orthorhombic Cu2AuSi (Pnma) by r2SCAN meta-GGA -> interband ε2 (0.5 eV) 67, interband ε2 (0.75 eV) 45, interband ε2 (1 eV) 29, interband ε2 (1.25 eV) 20, interband ε2 (1.5 eV) 18, interband ε2 (2 eV) 21
hexagonal Hf3Ni2PtZn3 (P-62m) by r2SCAN meta-GGA -> interband ε2 (0.5 eV) 91, interband ε2 (0.75 eV) 48, interband ε2 (1 eV) 25, interband ε2 (1.25 eV) 18, interband ε2 (1.5 eV) 18, interband ε2 (2 eV) 19
orthorhombic Y4InSe3 (Cmmm) by r2SCAN+rVV10 -> interband ε2 (0.5 eV) 28, interband ε2 (0.75 eV) 23, interband ε2 (1 eV) 20, interband ε2 (1.25 eV) 14, interband ε2 (1.5 eV) 11, interband ε2 (2 eV) 10
cubic Hf3NiAl2N (Fd-3m) by r2SCAN meta-GGA -> interband ε2 (3 eV) 9.7, interband ε2 (5 eV) 8.2
tetragonal Ta4Nb5Rh (P4/mmm) by r2SCAN meta-GGA -> interband ε2 (0.5 eV) 114, interband ε2 (0.75 eV) 60, interband ε2 (1 eV) 45, interband ε2 (1.25 eV) 36, interband ε2 (1.5 eV) 27, interband ε2 (2 eV) 18
orthorhombic Ca2Pt5Au5 (Pmmm) by r2SCAN meta-GGA -> interband ε2 (0.5 eV) 30, interband ε2 (0.75 eV) 28, interband ε2 (1 eV) 33, interband ε2 (1.25 eV) 40, interband ε2 (1.5 eV) 29, interband ε2 (2 eV) 20
tetragonal RhPt3 (I4/mmm) by r2SCAN meta-GGA -> interband ε2 (3 eV) 12, interband ε2 (5 eV) 4.4
orthorhombic Pd3PtB (Immm) by r2SCAN meta-GGA -> interband ε2 (3 eV) 9.4, interband ε2 (5 eV) 6.4